{"compound": "TlCu2InCl6", "space_group": "R-3", "method": "PET-OMat-S (machine-learned potential)", "elastic stiffness coefficient c44 [GPa]": 4.31, "ν_VRH": 0.370, "polycrystalline longitudinal sound velocity [km/s]": 2.606, "vt (polycrystal) [km/s]": 1.183, "elastic Debye temperature θD [K]": 129.7}
{"compound": "MnRh2In", "space_group": "P4/mmm", "method": "DFT-PBEsol", "electronic DOS in a window of about ±0.2 eV centered on the Fermi energy [states/eV per atom]": 0.625, "average vF [10⁵ m/s]": 2.471, "degree of spin polarisation around EF [%]": 71.83, "highest spin moment of any atom [μ_B]": 3.551}